Calculations on Zn2MgS3 [Cmc21] with r2SCAN yield a r.m.s. amplitude of vibration of magnesium parallel to the a axis at 298 K of 0.106 angstrom, a √⟨u_b²⟩ of Mg at 298 K of 0.106 angstrom, a root-mean-square displacement of magnesium along the c axis at 298 K of 0.113 angstrom, a r.m.s. amplitude of vibration of zinc parallel to the a axis at 298 K of 0.105 angstrom, a √⟨u_b²⟩ of Zn at 298 K of 0.105 angstrom and a root-mean-square displacement of zinc along the c axis at 298 K of 0.107 angstrom.
With r²SCAN+U+rVV10, we obtain for Co5NiO12 [P-1] a r.m.s. amplitude of vibration of nickel parallel to the a axis at 298 K of 0.052 angstrom, a √⟨u_b²⟩ of Ni at 298 K of 0.052 angstrom, a root-mean-square displacement of nickel along the c axis at 298 K of 0.081 angstrom, a r.m.s. amplitude of vibration of cobalt parallel to the a axis at 298 K of 0.055 angstrom, a √⟨u_b²⟩ of Co at 298 K of 0.055 angstrom and a root-mean-square displacement of cobalt along the c axis at 298 K of 0.087 angstrom.
Calculations on Zr2O9As2 [Cmce] with r2SCAN yield a r.m.s. amplitude of vibration of oxygen parallel to the a axis at 298 K of 0.115 angstrom, a √⟨u_b²⟩ of O at 298 K of 0.103 angstrom and a root-mean-square displacement of oxygen along the c axis at 298 K of 0.098 angstrom.
With r2SCAN, we obtain for Sr3Cu2O5 [Immm] a r.m.s. amplitude of vibration of strontium parallel to the a axis at 298 K of 0.073 angstrom, a √⟨u_b²⟩ of Sr at 298 K of 0.075 angstrom, a root-mean-square displacement of strontium along the c axis at 298 K of 0.070 angstrom, a r.m.s. amplitude of vibration of copper parallel to the a axis at 298 K of 0.082 angstrom, a √⟨u_b²⟩ of Cu at 298 K of 0.062 angstrom and a root-mean-square displacement of copper along the c axis at 298 K of 0.062 angstrom.
Calculations on Al2S3 [Cc] with r2SCAN yield a r.m.s. amplitude of vibration of aluminum parallel to the a axis at 298 K of 0.101 angstrom, a √⟨u_b²⟩ of Al at 298 K of 0.101 angstrom, a root-mean-square displacement of aluminum along the c axis at 298 K of 0.094 angstrom, a r.m.s. amplitude of vibration of sulfur parallel to the a axis at 298 K of 0.104 angstrom, a √⟨u_b²⟩ of S at 298 K of 0.105 angstrom and a root-mean-square displacement of sulfur along the c axis at 298 K of 0.104 angstrom.
With r2SCAN, we obtain for Y4CaSi3O13 [P63] a root-mean-square displacement of calcium along the c axis at 298 K of 0.064 angstrom, an rms vibrational amplitude of calcium in a direction perpendicular to c at 298 K of 0.099 angstrom, a root-mean-square displacement of yttrium along the c axis at 298 K of 0.063 angstrom, an rms vibrational amplitude of yttrium in a direction perpendicular to c at 298 K of 0.075 angstrom, a root-mean-square displacement of silicon along the c axis at 298 K of 0.066 angstrom and an rms vibrational amplitude of silicon in a direction perpendicular to c at 298 K of 0.064 angstrom.
With r2SCAN, we obtain for AgMgF6 [P-1] a r.m.s. amplitude of vibration of fluorine parallel to the a axis at 298 K of 0.115 angstrom, a √⟨u_b²⟩ of F at 298 K of 0.120 angstrom and a root-mean-square displacement of fluorine along the c axis at 298 K of 0.123 angstrom.
With r²SCAN+U, we obtain for W2Mn2LaSr3O12 [P1] a r.m.s. amplitude of vibration of strontium parallel to the a axis at 298 K of 0.089 angstrom, a √⟨u_b²⟩ of Sr at 298 K of 0.092 angstrom, a root-mean-square displacement of strontium along the c axis at 298 K of 0.087 angstrom, a r.m.s. amplitude of vibration of lanthanum parallel to the a axis at 298 K of 0.082 angstrom, a √⟨u_b²⟩ of La at 298 K of 0.084 angstrom and a root-mean-square displacement of lanthanum along the c axis at 298 K of 0.077 angstrom.
With r²SCAN+rVV10, we obtain for Ag3Cr(NH3)6(CN)6·2H2O [P-1] a r.m.s. amplitude of vibration of silver parallel to the a axis at 298 K of 0.208 angstrom, a √⟨u_b²⟩ of Ag at 298 K of 0.225 angstrom, a root-mean-square displacement of silver along the c axis at 298 K of 0.191 angstrom, a r.m.s. amplitude of vibration of chromium parallel to the a axis at 298 K of 0.137 angstrom, a √⟨u_b²⟩ of Cr at 298 K of 0.123 angstrom and a root-mean-square displacement of chromium along the c axis at 298 K of 0.148 angstrom.
With r2SCAN, we obtain for MnZnSr2O2S2 [P3m1] a root-mean-square displacement of strontium along the c axis at 298 K of 0.115 angstrom, an rms vibrational amplitude of strontium in a direction perpendicular to c at 298 K of 0.088 angstrom, a root-mean-square displacement of zinc along the c axis at 298 K of 0.093 angstrom, an rms vibrational amplitude of zinc in a direction perpendicular to c at 298 K of 0.112 angstrom, a root-mean-square displacement of manganese along the c axis at 298 K of 0.093 angstrom and an rms vibrational amplitude of manganese in a direction perpendicular to c at 298 K of 0.109 angstrom.
Calculations on CoZrSbO6 [P42nm] with r²SCAN+U yield a root-mean-square displacement of oxygen along the c axis at 298 K of 0.068 angstrom and an rms vibrational amplitude of oxygen in a direction perpendicular to c at 298 K of 0.079 angstrom.
Calculations on podlesnoite (BaCa2C2O6F2) with r2SCAN yield a r.m.s. amplitude of vibration of fluorine parallel to the a axis at 298 K of 0.093 angstrom, a √⟨u_b²⟩ of F at 298 K of 0.105 angstrom and a root-mean-square displacement of fluorine along the c axis at 298 K of 0.130 angstrom.
With r2SCAN, we obtain for VNa3OS3 [Cmc21] a r.m.s. amplitude of vibration of sodium parallel to the a axis at 298 K of 0.154 angstrom, a √⟨u_b²⟩ of Na at 298 K of 0.165 angstrom, a root-mean-square displacement of sodium along the c axis at 298 K of 0.156 angstrom, a r.m.s. amplitude of vibration of vanadium parallel to the a axis at 298 K of 0.104 angstrom, a √⟨u_b²⟩ of V at 298 K of 0.108 angstrom and a root-mean-square displacement of vanadium along the c axis at 298 K of 0.107 angstrom.
Calculations on LiNaS [P4/nmm] with r2SCAN yield a root-mean-square displacement of sodium along the c axis at 298 K of 0.123 angstrom, an rms vibrational amplitude of sodium in a direction perpendicular to c at 298 K of 0.141 angstrom, a root-mean-square displacement of lithium along the c axis at 298 K of 0.122 angstrom, an rms vibrational amplitude of lithium in a direction perpendicular to c at 298 K of 0.116 angstrom, a root-mean-square displacement of sulfur along the c axis at 298 K of 0.100 angstrom and an rms vibrational amplitude of sulfur in a direction perpendicular to c at 298 K of 0.098 angstrom.
Calculations on PtZnTeO6 [P-31c] with r2SCAN yield a root-mean-square displacement of zinc along the c axis at 298 K of 0.087 angstrom, an rms vibrational amplitude of zinc in a direction perpendicular to c at 298 K of 0.083 angstrom, a root-mean-square displacement of platinum along the c axis at 298 K of 0.062 angstrom, an rms vibrational amplitude of platinum in a direction perpendicular to c at 298 K of 0.050 angstrom, a root-mean-square displacement of tellurium along the c axis at 298 K of 0.064 angstrom and an rms vibrational amplitude of tellurium in a direction perpendicular to c at 298 K of 0.052 angstrom.
With r2SCAN, we obtain for CaGeO3 perovskite [Pnma] a r.m.s. amplitude of vibration of oxygen parallel to the a axis at 298 K of 0.075 angstrom, a √⟨u_b²⟩ of O at 298 K of 0.073 angstrom and a root-mean-square displacement of oxygen along the c axis at 298 K of 0.071 angstrom.